* clean Ta(110) surface, W atom (in F4W; bonded to 4 F, and to Ta of the surface) of reacted WF6 (split into F4W (on Ta) and 2 × F (on Ta)), adsorbate coverage of 0.81 per nm²: r2SCAN ΔSCF on r2SCAN+rVV10 geometries (remark: not checked against measurements; other products may be lower; less sure for a transition metal in a compound) core-level W 4f7/2 binding-energy shift (relative to W bonded to 6 F in gaseous WF6, after adding the adsorbate-free surface's work function) -8.61 eV, initial-state part of the W 4f7/2 shift (relative to W bonded to 6 F in gaseous WF6, after adding the adsorbate-free surface's work function) -4.17 eV, final-state (screening) part of the W 4f7/2 shift (relative to W bonded to 6 F in gaseous WF6, after adding the adsorbate-free surface's work function) -4.44 eV
* (0001) face of beta-Si3N4 bearing 6.0 NH2 and 6.0 NH species per square nanometre, W atom (in a molecule with no bond to the surface; bonded to 4 N) of intact adsorbed W(NtBu)2(NMe2)2, adsorbate coverage of 0.67 per nm²: r2SCAN ΔSCF on r2SCAN+rVV10 geometries (remark: not checked against measurements; less sure for a transition metal in a compound) core-level W 4f7/2 binding-energy shift (relative to W bonded to 4 N in gaseous W(NtBu)2(NMe2)2) -0.63 eV, initial-state part of the W 4f7/2 shift (relative to W bonded to 4 N in gaseous W(NtBu)2(NMe2)2) 0.03 eV, final-state (screening) part of the W 4f7/2 shift (relative to W bonded to 4 N in gaseous W(NtBu)2(NMe2)2) -0.66 eV
* hydroxylated monoclinic HfO2(-111), with 2.3 terminal OH and 2.3 bridging OH per nm², W atom (in C8H19N2OW; bonded to 2 N and O, and to 2 O of the surface) of the adsorbed product of the step O-W(NtBu)2(NMe2)* + H2O → O-W(NtBu)2(OH)* + HNMe2 (earlier: W(NtBu)2(NMe2)2 binds at O-H and loses NMe2 as HNMe2), coverage 0.76 per nm²: HSE06 ΔSCF on r2SCAN+rVV10 geometries (remark: not checked against measurements; the product may have lower forms; less sure for a transition metal in a compound) core-level W 4f7/2 binding-energy shift (relative to W bonded to 4 N in gaseous W(NtBu)2(NMe2)2) 1.07 eV